A neutral S-site vacancy (V_S) in ordered InSe0.75S0.25 in P-3m1 (48-atom host supercell, chemical potentials taken from the elemental phases) was studied in HSE06+D3(BJ) (remark: doubtful: it includes the strain energy of another functional's geometry), where its formation energy E_f equals 3.20 eV.
Within r2SCAN, a neutral As antisite on the P site (As_P) (site 1 of 3) in Al6P3As2Sb in Cm (36-atom host supercell, chemical potentials taken from the elemental phases) is found to have a formation energy E_f of 0.16 eV.
Within SevenNet-0 (machine-learned potential), a neutral Te-site vacancy (V_Te) (site 1 of 2) in Cd2Hg2SeTe3 in Pmm2 (32-atom host supercell, chemical potentials taken from the elemental phases) is found to have a formation energy E_f of 1.44 eV.
Within MACE-MPA-0 (machine-learned potential), a neutral Sc-site vacancy (V_Sc) in Sc6Al2CO in Fm-3m (30-atom host supercell, chemical potentials taken from the elemental phases) is found to have a formation energy E_f of 2.50 eV.
Within PBEsol, a neutral Te vacancy (site 1 of 3) in a sheet of Hf2PtSe3Te3 (27-atom cell, from the pure elements) is found to have a formation energy E_f of 0.76 eV.
A neutral Rh-site vacancy (V_Rh) in La2RhPtP2 in P3m1 (54-atom host supercell, chemical potentials taken from the elemental phases) was studied in PBEsol, where its formation energy E_f equals 1.19 eV.
A neutral Ga antisite on the Al site (Ga_Al) in ZrGa2Al in I-4m2 (36-atom host supercell, chemical potentials taken from the elemental phases) was studied in r2SCAN, where its formation energy E_f equals 0.08 eV.
Neutral N at an interstitial site (N_i) in TiCuAl4 in I4/mmm (24-atom host supercell, chemical potentials taken from the elemental phases) was studied in r2SCAN, where its formation energy E_f equals -2.15 eV.
Within HSE06+D3(BJ), a neutral Br-site vacancy (v_Br) in VBr2 in P-3m1 (supercell of 27 atoms, under vanadium-rich conditions) (remark: not the ground state; doubtful: it includes the strain energy of another functional's geometry) is found to have a formation energy E_f of 1.96 eV.
A neutral Ga-site vacancy (V_Ga) in Hf2Ga2Al in P4/mbm (40-atom host supercell, chemical potentials taken from the elemental phases) was studied in PET-OMat-S (machine-learned potential), where its formation energy E_f equals 1.61 eV.
A neutral As-on-P antisite (site 6 of 6) in Ga7P6As in Cm (28-atom cell, from the pure elements) was studied in MS1 (remark: doubtful: it includes the strain energy of another functional's geometry), where its formation energy E_f equals 0.21 eV.
A neutral Si vacancy (site 3 of 3) in SiO2 in P1 (48-atom cell, O-rich) was studied in BEEF-vdW (remark: doubtful: it includes the strain energy of another functional's geometry), where its formation energy E_f equals 3.28 eV.
A neutral N-site vacancy (V_N) in Zr5Ge3N in P63/mcm (36-atom host supercell, chemical potentials taken from the elemental phases) was studied in PET-OMAD-S (machine-learned potential), where its formation energy E_f equals 3.33 eV.
Within HSE06, a neutral Ca vacancy in CaRhCu4 in F-43m (24-atom cell, from the pure elements) (remark: doubtful: it includes the strain energy of another functional's geometry) is found to have a formation energy E_f of 2.88 eV.
Within r2SCAN+SOC, a neutral Ag vacancy in LaPd4Ag2 in I4/mmm (28-atom cell, from the pure elements) (remark: doubtful: it includes the strain energy of another functional's geometry) is found to have a formation energy E_f of 1.50 eV.
Neutral H at an interstitial site (H_i) in Cd2HgTe3 in P3m1 (36-atom host supercell, chemical potentials taken from the elemental phases) was studied in PBEsol+D3(BJ) (remark: doubtful: it includes the strain energy of another functional's geometry), where its formation energy E_f equals 1.13 eV.
A neutral Pd antisite on the Ag site (Pd_Ag) (site 1 of 3) in Pd2Ag5 in C2/m (supercell of 28 atoms, under silver-rich conditions) was studied in MS1 (remark: doubtful: it includes the strain energy of another functional's geometry), where its formation energy E_f equals 0.12 eV.
Within HSE06, a neutral Al antisite on the Cd site (Al_Cd) in Cd4Al6O12S in I-43m (46-atom host supercell, chemical potentials taken from the elemental phases) (remark: doubtful: it includes the strain energy of another functional's geometry) is found to have a formation energy E_f of -1.14 eV.
Within LDA, a neutral Sb-site vacancy (V_Sb) (site 3 of 3) in Ga6AlAs4Sb3 in Cm (42-atom host supercell, chemical potentials taken from the elemental phases) (remark: doubtful: it includes the strain energy of another functional's geometry) is found to have a formation energy E_f of 2.86 eV.
A neutral Ge-on-Al antisite in Sr2AlGeAs in P-1 (30-atom cell, from the pure elements) was studied in MS1 (remark: doubtful: it includes the strain energy of another functional's geometry), where its formation energy E_f equals 0.58 eV.
Within HSE06, a neutral O vacancy (next to 2 Fe and 2 Zr) in Fe2ZrO5 in Cmcm (48-atom cell, from the pure elements) (remark: doubtful: it includes the strain energy of another functional's geometry) is found to have a formation energy E_f of 5.76 eV.
A neutral Hg antisite on the Zn site (Hg_Zn) (site 2 of 5) in Hg3Zn5S4Se4 in Pm (32-atom host supercell, chemical potentials taken from the elemental phases) was studied in SCAN+rVV10 (remark: doubtful: it includes the strain energy of another functional's geometry), where its formation energy E_f equals 1.34 eV.
Within LDA, a neutral Si-site vacancy (V_Si) (site 11 of 12) in Si6C in R3m (supercell of 42 atoms, under silicon-rich conditions) (remark: doubtful: it includes the strain energy of another functional's geometry) is found to have a formation energy E_f of 2.75 eV.
Within PBEsol, a neutral Sn vacancy (site 1 of 3) in Pb5Sn3SeTe7 in Cm (48-atom cell, from the pure elements) (remark: doubtful) is found to have a formation energy E_f of 1.33 eV.
Within N12, a neutral Mn-site vacancy (V_Mn) (4-fold site) in Y3Mn3S8 in R-3m (28-atom host supercell, chemical potentials taken from the elemental phases) (remark: not the ground state; doubtful: it includes the strain energy of another functional's geometry) is found to have a formation energy E_f of 0.99 eV.
A neutral Pd-site vacancy (v_Pd) (site 2 of 5) in VPd12Ag3 in P4/mmm (32-atom host supercell, chemical potentials taken from the elemental phases) was studied in r2SCAN+D3(BJ)-ATM, where its formation energy E_f equals 1.20 eV.
A neutral Cu vacancy (next to 2 Co, 3 Cu and 7 Ni) in CoNi4Cu3 in P2/m (32-atom cell, from the pure elements) was studied in HSE06 (remark: doubtful: it includes the strain energy of another functional's geometry), where its formation energy E_f equals -0.10 eV.
Within r2SCAN, a neutral Cs-site vacancy (V_Cs) (3-fold site) in Cs2AuCdO in P-1 (30-atom host supercell, chemical potentials taken from the elemental phases) is found to have a formation energy E_f of 1.49 eV.
Within PBEsol, a neutral Hf-site vacancy (V_Hf) in Sc2Hf2N3 in P-1 (28-atom host supercell, chemical potentials taken from the elemental phases) is found to have a formation energy E_f of 4.07 eV.
A neutral Ac-site vacancy (V_Ac) in Ac2PH2Br in P-3m1 (24-atom host supercell, chemical potentials taken from the elemental phases) was studied in r2SCAN, where its formation energy E_f equals 7.61 eV.
Within HSE06, a neutral Zn-site vacancy (V_Zn) in Mg6ZnAl in P-6m2 (48-atom host supercell, chemical potentials taken from the elemental phases) (remark: doubtful: it includes the strain energy of another functional's geometry) is found to have a formation energy E_f of 0.91 eV.
Within SCAN, a neutral O-site vacancy (V_O) (next to 1 Ge, 1 Hf and 1 Sn) in HfSn2GeO8 in Immm (24-atom host supercell, chemical potentials taken from the elemental phases) (remark: doubtful: it includes the strain energy of another functional's geometry) is found to have a formation energy E_f of 4.51 eV.